{"compound": "W(110) (clean surface)", "system": "reaction ZrCp(NMe2)3 → C11H22N3Zr* + H* (by C-H scission; ZrCp(NMe2)3 = (cyclopentadienyl)tris(dimethylamido)zirconium) at a full inhibitor layer of butanethiol (bound by BuSH → C4H9S* + ½ H2; 6.1 per nm²), in-plane cell area 1.48 nm²", "method": "r2SCAN+rVV10", "remark": "not checked against measurements; from a constrained structure, not a true saddle", "transition-state energy (relative to the separated reactants) [eV]": 6.78, "activation barrier (from the adsorbed state) [eV]": 7.28, "shift of the transition-state energy by the inhibitor (inhibited less uninhibited surface, each at its best site) [eV]": 10.30}